Computed values

1. pristine TiN(100), isopropoxodimethylaluminium adsorbed, 1.16 nm² cell: r²SCAN+rVV10 nearest-neighbor distance from the molecule's Al to surface N 1.91 Å, nearest-neighbor distance from the molecule's O to surface Ti 2.10 Å, largest Al-O bond stretch on adsorption 6 %, Bader charge of the adsorbate 0.00 e